compound & space group & method & result \\
\hline
InAl3Sb2As2 & P-4m2 & DFT-PBEsol & crystallographic density D$_{x}$ 4.474 g/cm3; average nearest-neighbor distance ⟨d$_{NN}$⟩ 2.575 Å; lattice parameter along the a axis 4.264 Å; unit-cell parameter c 12.02 Å; average distance from the Sb site to its 4 nearest neighbors 2.648 Å \\
NbWGe$_{4}$ & P4/mmm & DFT-PBEsol & crystallographic density D$_{x}$ 10.20 g/cm3; average nearest-neighbor distance ⟨d$_{NN}$⟩ 2.713 Å; lattice parameter along the a axis 3.330 Å; unit-cell parameter c 8.327 Å; average distance from the Nb site to its 10 nearest neighbors 2.747 Å \\